Crystal & Space group & System & Functional & Remark & Result \\
\hline
Ru₃CoAl₄ & - & (100) film, thickness ≈ 8 Å, indexed as {110} in the underlying cubic cell, Ni substituted for the outermost Al & DFT (PBEsol) & doubtful & D(E) averaged from about 0.2 eV below to about 0.2 eV above EF 1.423 states/eV per atom; spin polarization near the Fermi level 0.53 %; largest local spin magnetic moment μ_spin 1.470 Bohr magnetons \\
(001) V₆W₅Mo surface & Immm & 6.4 Å thick layer & PBEsol+DMFT & - & long-time d-shell moment in the paramagnet (maximum over sites) 0.347 Bohr magnetons; largest equal-time local magnetic moment of any d shell 1.894 Bohr magnetons; quasiparticle mass enhancement 1.212 \\
GeSi₅ & P6₃mc & - & TASK & - & computed maximum bandgap in the neighbourhood of the Fermi energy 0.829 eV; computed energy separation between the highest filled and lowest empty states 0.829 eV \\
Co₄PdPt₅Ni₂ & P1 & - & r2SCAN meta-GGA & - & volume 13.3 A^3/atom \\
IrPdSi2 & P21/m & (010) surface, 8.8 Å film & HSE06 hybrid DFT & - & D(E) averaged from about 0.2 eV below to about 0.2 eV above EF 0.325 states/eV per atom \\
GaSb & P42/mnm & neutral Sb vacancy, 32-atom cell, Ga-rich & r2SCAN meta-GGA & doubtful & energy of formation 2.54 eV \\
Ir₂CoAl₄ & R-3m & - & r2SCAN meta-GGA & - & volume 14.3 A^3/atom \\
Hf₂Se₃ & P2₁/m & - & PET-MAD-S 1.6 (machine-learned potential) & - & volume 22.8 A^3/atom \\
(010) CoPt₃Ni₃ surface & Imm2 & 5.4 Å thick layer & DFT (PBEsol) & - & D(E) averaged from about 0.2 eV below to about 0.2 eV above EF 1.417 states/eV per atom; spin polarization near the Fermi level -54.89 %; largest local spin magnetic moment μ_spin 2.014 Bohr magnetons \\
Rb₂TiBrCl₅ & I4mm & - & HSE06 hybrid DFT & - & incompressibility 11 GPa \\
(110) PdAl surface & P2₁3 & 6.9 Å thick layer & DFT (PBEsol) & - & vacuum work function 4.60 eV \\
skippenite (Bi2Se2Te) & R-3m & S substituting for Se, 1 in 14 & r2SCAN+D3(BJ) & - & a 4.229 Å; lattice parameter c 29.93 Å; avg. dopant–NN distance (3 neighbors) 2.750 Å; change in average atomic volume -0.414 % \\
Cs₂K₂ZnBiSb & R3m & - & DFT-LDA & - & directionally averaged hole effective mass (harmonic mean) 1.198 mₑ; ΔE_mix vs. R-3m Cs₂K₂ZnSb₂ and R-3m Cs₂K₂ZnBi₂ 0.685 meV atom⁻¹ \\
(010) ScNiGa₂ surface & Cmcm & 18.9 Å thick layer & PET-OMat-S (machine-learned potential) & - & surface energy σ 1.13 J/m^2 \\
La₂ZnIn & P4/mmm & neutral In on the Zn site, 32-atom supercell, referenced to the pure elements & vdW-DF3-opt1 & doubtful: it includes the strain energy of another functional's geometry & energy of formation -0.46 eV \\
Ca₂MnI₆ & R-3 & - & r2SCAN+rVV10 & - & formation energy from the elements -1.77 eV/atom \\
Sc₆FeSe₂ & P-62m & - & r2SCAN meta-GGA & - & a 7.392 Å; lattice parameter c 3.710 Å; D_calc 4.574 g/cm^3; average nearest-neighbor distance 2.756 Å; closest atom–atom distance 2.570 Å \\
(010) Ca₂NiC₂ surface & P-3m1 & 8.9 Å thick layer & vdW-DF-C09 & - & vacuum work function 2.01 eV \\
(100) VRh₂Ga surface & I4/mmm & 3.9 Å thick layer & HSE06 hybrid DFT & - & D(E) averaged from about 0.2 eV below to about 0.2 eV above EF 0.366 states/eV per atom; spin polarization near the Fermi level 49.60 %; largest local spin magnetic moment μ_spin 1.865 Bohr magnetons \\
Rh₆CoPt₂ & C2/m & - & DFT (PBEsol) & - & minimum optical phonon frequency ω_min at the Γ point (imaginary modes negative) 121.3 cm^-1 \\
ZrMo₂VS₈ & Imm2 & - & r2SCAN meta-GGA & - & D(E) averaged from about 0.4 eV below to about 0.4 eV above EF 0.185 states/eV per atom; spin polarization near the Fermi level 61.17 %; largest local spin magnetic moment μ_spin 1.003 Bohr magnetons \\
(11-20) ZrAuCu surface & P-6m2 & 11.2 Å thick layer & DFT (PBEsol) & - & vacuum work function 4.41 eV \\
(001) La₄Ir₂Rh surface & C2/m & 12.6 Å thick layer & r2SCAN meta-GGA & - & average nearest-neighbor distance 2.826 Å; z_max − z_min of the slab's atomic positions 9.847 Å; closest atom–atom distance 2.754 Å \\
Sc₄InAl₂N₇ & Cm & - & r2SCAN+rVV10 & - & computed maximum bandgap in the neighbourhood of the Fermi energy 1.319 eV; computed energy separation between the highest filled and lowest empty states 1.319 eV \\
La₈Ru₃Pt₂ & P-1 & neutral La on the Ru site (7-fold site), 26-atom supercell, referenced to the pure elements & optB88-vdW & doubtful: it includes the strain energy of another functional's geometry & energy of formation 0.88 eV \\
(010) Mg₃IrCu surface & Cmcm & 16.4 Å thick layer & DFT (PBEsol) & - & computed band gap 0.00 eV \\
Pt8Pd & - & (110) film, about 12 Å thick ({100} on the underlying cubic axes), with Ni for the outermost Pt & DFT (PBEsol) & - & D(E) averaged from about 0.2 eV below to about 0.2 eV above EF 1.625 states/eV per atom; spin polarization near the Fermi level -38.45 %; largest local spin magnetic moment μ_spin 0.934 Bohr magnetons \\
LiLaSn₂ & Cmcm & substitutional Lu on the La site, doped with 12.5% lutetium & DFT (PBEsol) & - & D(E) averaged from about 0.4 eV below to about 0.4 eV above EF 0.307 states/eV per atom \\
(100) ordered Mg₀.₅Cd₀.₅S surface & P-4m2 & 14.2 Å thick layer & DFT (PBEsol) & - & ionization energy 6.12 eV \\
Ge4Si11C & Cm & neutral H interstitial, 32-atom cell & HISS & - & D(E) averaged from about 0.4 eV below to about 0.4 eV above EF 0.064 states/eV per atom \\
NbVP & P31m & neutral Nb-on-V antisite, 27-atom cell & r2SCAN+SOC & - & D(E) averaged from about 0.4 eV below to about 0.4 eV above EF 0.583 states/eV per atom \\
Ta₂Ru₃Co₃ & P-4m2 & substitutional Pt on the Co site (next to 4 Co, 4 Ru and 4 Ta), on 1 of 12 sublattice sites & HSE12s & - & D(E) averaged from about 0.4 eV below to about 0.4 eV above EF 0.580 states/eV per atom \\